* the reaction CCCHCO* → CHCC* + CO* on Ru(10-11): r2SCAN+rVV10//rev-vdW-DF2 (remark: not checked against measurements) reaction energy (each species adsorbed separately) -0.79 eV
* ZnInGaO4 (R3m), N on O's site, ordered model, (3 Ga + 1 Zn)-coordinated O site, neutral, 1 unpaired electron, averaged over directions: r2SCAN + T-matrix and Boltzmann transport (remark: this method missed its lab check; leaves out scattering by the defect's spin or reorientation; the real, disordered material conducts heat much less well) lattice thermal conductivity at 300 K (1e17 defects/cm³) 24.8 W/(m K), lattice thermal conductivity at 300 K (1e18 defects/cm³) 24.8 W/(m K), lattice thermal conductivity at 300 K (1e19 defects/cm³) 24.7 W/(m K), lattice thermal conductivity at 300 K (1e20 defects/cm³) 24.3 W/(m K), lattice thermal conductivity at 300 K (1e21 defects/cm³) 21.4 W/(m K)
* clean CoSi2(111) surface with Si–Co–Si trilayer termination, Si atom (bonded to H and 3 N) of intact adsorbed SiH(NMe2)3, adsorbate coverage of 0.91 per nm²: r2SCAN ΔSCF on r2SCAN+rVV10 geometries (remark: not checked against measurements; at best metastable, as a reacted form is lower; the hole is probably overscreened in this small cell) core-level Si 2p3/2 binding-energy shift (relative to Si bonded to H and 3 N in gaseous SiH(NMe2)3, after adding the adsorbate-free surface's work function) 1.54 eV, final-state (screening) part of the Si 2p3/2 shift (relative to Si bonded to H and 3 N in gaseous SiH(NMe2)3, after adding the adsorbate-free surface's work function) -2.04 eV
* BH2 on the (111) surface of rhodium precovered with 7.0 chlorine atoms per nm², slab area 1.01 × 10⁻¹⁴ cm² per cell: optB88-vdW//rev-vdW-DF2 (remark: the same calculation in rev-vdW-DF2 missed its lab check on clean surfaces) formation energy (against BH3(g) and H2(g)) -1.37 eV, change in adsorption energy from the clean surface (positive if weaker) 0.75 eV
* the reaction MeCpH* → (MeCp)* + H* on Sc/Si-terminated ScSi(010) (axes c < a < b), MeCpH: 1-methylcyclopentadiene: rev-vdW-DF2 C-H distance in the transition state (breaking bond) 1.39 Å, magnitude of the transition state's imaginary frequency (rigid slab) 782 cm-1, net Bader charge on the adsorbate in the transition state -0.89 e, zero-point correction to the forward barrier -0.09 eV
* β-phase Si3N4 (0001) surface with areal densities of 6.0 NH2/nm² and 6.0 NH/nm², band of the symmetric Si-C stretch of CH3 bonded to Si (mixed with the rock of CH3 bonded to Si; 2 modes per cell) at the reacting site after the step N-H* + SiMe3(NMe2) → N-SiMe2(NMe2)* + CH4, computational cell 1.5 nm² in area: rev-vdW-DF2 (remark: the product may have lower forms) mean length of the stretching bonds 1.882 Å
* Ru(CO)⁻ formation by electron attachment to gas-phase RuH(CO) with loss of a neutral hydrogen atom: B2GP-PLYP-D3(BJ)//ωB97X-D3(BJ) (remark: not checked against measurements; spin-contaminated) thermochemical threshold energy at 0 K 1.66 eV
* [CdCl2(OH)(H2O)2]- (solvent: water), TBP geometry, singlet: ωB97M-V/SMD//B3LYP-D4 with no outer waters HOMO energy -9.718 eV, LUMO energy (may be a diffuse state) 0.640 eV, continuum solvation energy -285.3 kJ/mol, dipole moment (about the center of mass) 3.59 D